With HSE06, we obtain for CdSbO₂Cl (C2/m) a mean distance from the O site to its first shell of neighbours of 2.366 Å. Calculations on Ba₂Cu₂Cd₂O₅ (C2/m) with HSE06 yield a mean distance from the O site to its first shell of neighbours of 2.153 Å. With PBEsol, we obtain for Ti₄CoO₈ (C2/m) a mean distance from the O site to its first shell of neighbours of 2.010 Å. Calculations on NbO₃ (P2₁/m) with r2SCAN+D3(BJ) yield a mean distance from the O site to its first shell of neighbours of 2.127 Å. With r2SCAN, we obtain for Pb₂HgO₂Cl₂ (C2/m) a mean distance from the O site to its first shell of neighbours of 2.057 Å. With r2SCAN, we obtain for BaOCl (C2/m) a mean distance from the O site to its first shell of neighbours of 1.521 Å.